First-principles data

amorphous Hf2Si2O5N2 network, reaction Hf-O + H2O → Hf-OH + H-O of one molecule with one Hf-O bond, at one 2.02 Å bond picked for a low transition state, with the attacked Hf bonded to 3 O and 2 N, and the leaving O to 3 Hf at angles of 122° and 133° to the bond, at the transition state by r2SCAN+rVV10 (remark: a learned potential made the glass; other bonds change too; the attacked bond doesn't fully break) => imaginary vibrational frequency with the remaining glass atoms frozen 750 cm⁻¹, distance between the attacked Hf and the leaving O 2.06 Å, Hf(attacked)–O(molecule) distance 2.46 Å, distance d(O–H) between the molecule's O and the H being transferred 1.21 Å, d(O_leaving–H_transferred) 1.22 Å
amorphous Si3N4 network, reaction Si-N + H2 → Si-H + H-N of one molecule with one Si-N bond, at the transition state for one representative 1.74 Å Si–N bond, attacked Si coordinated by 4 N, leaving N by 3 Si at 109° and 130° to that bond by r2SCAN+rVV10 (remark: a learned potential made the glass; the attacked bond doesn't fully break) => imaginary vibrational frequency with the remaining glass atoms frozen 1312 cm⁻¹, distance between the attacked Si and the leaving N 1.86 Å, Si···H separation of the attacked centre and the guest molecule's attacking atom 1.74 Å, distance of the transferred hydrogen from the incoming molecule's attacking hydrogen 1.11 Å, d(N_leaving–H_transferred) 1.22 Å
Si44N62H26 supercell representing amorphous SiN:H with 20 at% H, reaction Si-H + HBr → Si-Br + H2 of one molecule with one Si-H bond, at one 1.48 Å bond picked as typical, with the attacked Si bonded to 1 H and 3 N, and the leaving H to 1 Si, at the transition state by r2SCAN+rVV10 (remark: the glass is a bond-switching model) => imaginary vibrational frequency with the remaining glass atoms frozen 69 cm⁻¹, distance between the attacked Si and the leaving H 2.11 Å, Si(attacked)–Br(molecule) distance 2.94 Å, distance d(Br–H) between the molecule's Br and the H being transferred 2.28 Å, r(H···H) between the transferring and leaving atoms 0.78 Å
amorphous MgAl2O4 network, reaction Mg-O + H2O → Mg-OH + H-O of one molecule with one Mg-O bond, at one 2.08 Å bond picked as typical, with the attacked Mg bonded to 5 O, and the leaving O to 1 Al and 3 Mg at angles of 89°, 109° and 128° to the bond, at the transition state by r2SCAN+rVV10 (remark: a learned potential made the glass; other bonds change too) => imaginary vibrational frequency with the remaining glass atoms frozen 120 cm⁻¹, distance between the attacked Mg and the leaving O 3.01 Å, Mg(attacked)–O(molecule) distance 2.05 Å, distance d(O–H) between the molecule's O and the H being transferred 1.23 Å, d(O_leaving–H_transferred) 1.18 Å
amorphous SiOCN (hydrogen content 11 at.%, cell composition Si40O40N18C10H14), reaction Si-C + NH3 → Si-NH2 + H-C of one molecule with one Si-C bond, at one 1.86 Å bond picked as typical, with the attacked Si bonded to 2 O, 1 N and 1 C, and the leaving C to 2 H and 2 Si at angles of 109°, 110° and 112° to the bond, at the transition state by r2SCAN+rVV10 (remark: the glass is a bond-switching model) => imaginary vibrational frequency with the remaining glass atoms frozen 1262 cm⁻¹, distance between the attacked Si and the leaving C 2.44 Å, Si(attacked)–N(molecule) distance 1.85 Å, distance d(N–H) between the molecule's N and the H being transferred 1.24 Å, d(C_leaving–H_transferred) 1.40 Å
amorphous Ga2O3 network, reaction Ga-O + H2O → Ga-OH + H-O of one molecule with one Ga-O bond, at one 1.79 Å bond picked for a low product, with the attacked Ga bonded to 4 O, and the leaving O to 2 Ga at an angle of 103° to the bond, at the transition state by r2SCAN+rVV10 (remark: a learned potential made the glass; other bonds change too; the attacked bond doesn't fully break) => imaginary vibrational frequency with the remaining glass atoms frozen 719 cm⁻¹, distance between the attacked Ga and the leaving O 1.98 Å, Ga(attacked)–O(molecule) distance 2.08 Å, distance d(O–H) between the molecule's O and the H being transferred 1.19 Å, d(O_leaving–H_transferred) 1.25 Å
B- and P-doped silica glass with B:P:Si = 3:2:14 (simulated as Si28B6P4O75), reaction P=O + NH3 → P(NH2)-OH of one molecule with one P=O bond, at one 1.45 Å bond picked for a low transition state, with the attacked P bonded to O at 1.45, O at 1.56, O at 1.57 and O at 1.58 Å, and the double bond's O to P at 1.45 Å, the 2nd of 2 such, at the transition state by r2SCAN+rVV10 (remark: the glass is a bond-switching model) => imaginary vibrational frequency with the remaining glass atoms frozen 1300 cm⁻¹, distance from the attacked P to the double bond's O 1.55 Å, P(attacked)–N(molecule) distance 1.90 Å, distance d(N–H) between the molecule's N and the H being transferred 1.31 Å, distance from the double bond's O to the transferred H 1.22 Å
amorphous SiO2 network, reaction Si-O + HF → Si-F + H-O of one molecule with one Si-O bond, at the top of the reaction barrier for one typical 1.62 Å bond, first shell of attacked Si: 4 O, of departing O: 2 Si, starting angle at O 128° by r2SCAN+rVV10 (remark: a learned potential made the glass) => imaginary vibrational frequency with the remaining glass atoms frozen 463 cm⁻¹, distance between the attacked Si and the leaving O 1.76 Å, Si(attacked)–F(molecule) distance 1.92 Å, distance d(F–H) between the molecule's F and the H being transferred 1.26 Å, d(O_leaving–H_transferred) 1.11 Å
organosilica glass (SiCOH) with Si:CH3 = 3:2 (model composition Si27C18O45H54), reaction Si-CH3 + H2 → Si-H + CH4 of one molecule with one Si-CH3 bond, saddle-point configuration for scission of one 1.83 Å bond selected as typical, 3 O and 1 C on the attacked Si, 3 H and 1 Si on the outgoing C, whose other bonds start at 109°, 110° and 113° to it by r2SCAN+rVV10 (remark: the glass is a bond-switching model; other bonds change too) => imaginary vibrational frequency with the remaining glass atoms frozen 1293 cm⁻¹, distance between the attacked Si and the leaving C 2.14 Å, Si···H separation of the attacked centre and the guest molecule's attacking atom 1.67 Å, distance of the transferred hydrogen from the incoming molecule's attacking hydrogen 1.13 Å, d(C_leaving–H_transferred) 1.36 Å
amorphous AlN network, reaction Al-N + H2O → Al-OH + H-N of one molecule with one Al-N bond, at one 2.04 Å bond picked for a low transition state, with the attacked Al bonded to 4 N, and the leaving N to 4 Al at angles of 87°, 114° and 116° to the bond, at the transition state by r2SCAN+rVV10 (remark: a learned potential made the glass) => imaginary vibrational frequency with the remaining glass atoms frozen 219 cm⁻¹, distance between the attacked Al and the leaving N 2.17 Å, Al(attacked)–O(molecule) distance 1.94 Å, distance d(O–H) between the molecule's O and the H being transferred 0.98 Å, d(N_leaving–H_transferred) 1.97 Å
a-SiC:H with 42 at.% H (modeled as Si40C44H60), reaction Si-H + HF → Si-F + H2 of one molecule with one Si-H bond, at one 1.49 Å bond picked for a low transition state, with the attacked Si bonded to H at 1.49, C at 1.85, C at 1.93 and C at 1.97 Å, and the leaving H to 1 Si, at the transition state by r2SCAN+rVV10 (remark: the glass is a bond-switching model) => imaginary vibrational frequency with the remaining glass atoms frozen 758 cm⁻¹, distance between the attacked Si and the leaving H 1.73 Å, Si(attacked)–F(molecule) distance 2.10 Å, distance d(F–H) between the molecule's F and the H being transferred 1.24 Å, r(H···H) between the transferring and leaving atoms 0.93 Å
hydrogenated amorphous silicon carbonitride (SiCN:H) with 39% H (modelled as Si36N22C28H54), reaction Si-C + NH3 → Si-NH2 + H-C of one molecule with one Si-C bond, at one 1.85 Å bond picked as typical, with the attacked Si bonded to 1 N and 3 C, and the leaving C to 1 H and 3 Si at angles of 104°, 111° and 116° to the bond, at the transition state by r2SCAN+rVV10 (remark: the glass is a bond-switching model) => imaginary vibrational frequency with the remaining glass atoms frozen 435 cm⁻¹, distance between the attacked Si and the leaving C 2.91 Å, Si(attacked)–N(molecule) distance 1.83 Å, distance d(N–H) between the molecule's N and the H being transferred 1.11 Å, d(C_leaving–H_transferred) 1.57 Å
CH2-bridged OSG (SiCOH) with CH2 at 25% of the bridging sites (modeled as Si32C16O48H32), reaction Si-C + HF → Si-F + H-C of one molecule with one Si-C bond, transition-state structure for one Si–C bond (initially 1.86 Å) chosen for its low-lying TS, where the attacked Si has 2 O and 2 C neighbors and the leaving C has 2 H and 2 Si, at 105°, 106° and 126° to the bond by r2SCAN+rVV10 (remark: the glass is a bond-switching model) => imaginary vibrational frequency with the remaining glass atoms frozen 191 cm⁻¹, distance between the attacked Si and the leaving C 2.06 Å, Si(attacked)–F(molecule) distance 2.11 Å, distance d(F–H) between the molecule's F and the H being transferred 1.43 Å, d(C_leaving–H_transferred) 1.19 Å
amorphous La2Si2O7, reaction Si-O + H2O → Si-OH + H-O of one molecule with one Si-O bond, at one 1.62 Å bond picked for a low product, with the attacked Si bonded to 4 O, and the leaving O to 1 Si and 2 La at angles of 100° and 145° to the bond, at the transition state by r2SCAN+rVV10 (remark: a learned potential made the glass; other bonds change too; a higher saddle may lie on the way) => imaginary vibrational frequency with the remaining glass atoms frozen 137 cm⁻¹, distance between the attacked Si and the leaving O 1.73 Å, Si(attacked)–O(molecule) distance 2.35 Å, distance d(O–H) between the molecule's O and the H being transferred 1.93 Å, d(O_leaving–H_transferred) 0.98 Å
amorphous SiBCN (hydrogen content 8 at.%, cell composition Si28B24N54C8H10), reaction Si-N + H2 → Si-H + H-N of one molecule with one Si-N bond, at one 1.75 Å bond picked as typical, with the attacked Si bonded to 4 N, and the leaving N to 1 B and 2 Si at angles of 109° and 129° to the bond, at the transition state by r2SCAN+rVV10 (remark: the glass is a bond-switching model; the attacked bond doesn't fully break) => imaginary vibrational frequency with the remaining glass atoms frozen 959 cm⁻¹, distance between the attacked Si and the leaving N 1.86 Å, Si···H separation of the attacked centre and the guest molecule's attacking atom 2.12 Å, distance of the transferred hydrogen from the incoming molecule's attacking hydrogen 1.02 Å, d(N_leaving–H_transferred) 1.24 Å
phosphosilicate glass (P/Si molar ratio 0.125, simulated as Si32P4O74), reaction P-O + NH3 → P-NH2 + H-O of one molecule with one P-O bond, at one 1.58 Å bond picked for a low product, with the attacked P bonded to 4 O, and the leaving O to 1 P and 1 Si at an angle of 147° to the bond, at the transition state by r2SCAN+rVV10 (remark: the glass is a bond-switching model; the highest of 2 saddles; the H passes by way of another atom; a higher saddle may lie on the way) => imaginary vibrational frequency with the remaining glass atoms frozen 1341 cm⁻¹, distance between the attacked P and the leaving O 1.61 Å, P(attacked)–N(molecule) distance 1.86 Å, distance d(N–H) between the molecule's N and the H being transferred 1.30 Å, d(O_leaving–H_transferred) 2.80 Å